Calculated properties

PET-OMat-S (machine-learned potential) predicts that Mn substituting for Pd in PtPdCu6 [P4/mmm] (1 in 4) has a substitution energy of 0.73 eV.
PET-MAD-S 1.6 (machine-learned potential) gives a Zr dopant on a Sc site (8-fold site) in Sc5Si3 [P6_3/mcm, No. 193] (sublattice concentration 1/30) a substitution energy of 0.13 eV.
N12 gives a S dopant on an O site (4-fold site) in Ti3O4 [I4/mmm, No. 139] (sublattice concentration 1/20) (remark: doubtful: it includes the strain energy of another functional's geometry) a substitution energy of 4.09 eV.
vdW-DF3-opt2 predicts that Ti substituting for In in alpha′-Ag3In [Pm-3m] (1 in 8) (remark: doubtful: it includes the strain energy of another functional's geometry) has a substitution energy of 0.56 eV.
MACE-MPA-0 (machine-learned potential) gives a Mo dopant on a Ta site in HfTaAg [P4/nmm, No. 129] (sublattice concentration 1/8) a substitution energy of -0.26 eV.
HSE gives a Se dopant on a P site in La4GePTe2 [P2/m, No. 10] (sublattice concentration 1/4) a substitution energy of -0.85 eV.
r²SCAN predicts that an In dopant on a Pd site (site 1 of 3) in Sr2Pd4CuSn3 [P-4m2, No. 115] (sublattice concentration 1/16) has a substitution energy of 0.85 eV.
r²SCAN+SOC predicts that Pt substituting for Ag (site 1 of 3) in Ba2Ag4Zn3Ga [C222] (1 in 12) (remark: doubtful: it includes the strain energy of another functional's geometry) has a substitution energy of -1.09 eV.